Computed values

| Formula | Space group | System | Method | Remark | Result |
|---|---|---|---|---|---|
| Fe2P2O7 | C2/m, No. 12 | - | LDA+U | - | maximum local spin moment 3.734 μB |
| Sr3Ba11 | C2/m, No. 12 | point defect Ca_Sr (12-fold site), 1 in every 6 substituted | PBEsol | - | D(E) averaged from about 0.4 eV below to about 0.4 eV above E_F 1.719 states/eV per atom |
| Rh2CoCu2Al5 | Amm2 | (010) surface, 8.3 Å film | PBEsol | - | electron work function 4.76 eV |
| PuSi2 | P6/mmm, No. 191 | point defect V_Si×, calculated in a cell of 36 atoms | PBEsol+SOC | not the ground state; doubtful | net spin magnetisation per cell 54.18 μB |
| (10-10) NiZr2P2 surface | P6_3/mmc, No. 194 | slab thickness = 9.7 Å | SevenNet-0 (machine-learned potential) | - | surface energy γ 1.74 J/m² |
| Fe3Ga2 | R-3m | (11-20) surface, 6.1 Å film | vdW-DF-cx | - | electron work function 4.52 eV |
| Zn2Pd3CuCa | Fmm2, No. 42 | - | N12 | - | formation energy -0.43 eV per atom |
| (1 0 0) NiPt3 surface | I4/mmm, No. 139 | slab thickness = 3.8 Å | HSE06 | doubtful: it includes the strain energy of another functional's geometry | surface energy γ 1.93 J/m² |
| (0 0 1) NiPt3Ta surface | C2/c, No. 15 | slab thickness = 8.9 Å | SevenNet-0 (machine-learned potential) | - | surface energy γ 1.42 J/m² |
| Hf5In | P4/mmm | (110) surface, 8.8 Å film | MS-B86bl | doubtful: it includes the strain energy of another functional's geometry | surface energy γ 1.61 J/m² |
| ZnIrZr2 | P2_1/m, No. 11 | - | WC | - | D(E) averaged from about 0.2 eV below to about 0.2 eV above E_F 0.522 states/eV per atom |
| Heusler Ni2LiGe | Fm-3m, No. 225 | point defect Zn_Ni, 1 in every 16 substituted | AM05 | doubtful: it includes the strain energy of another functional's geometry | energy of substitution 0.61 eV |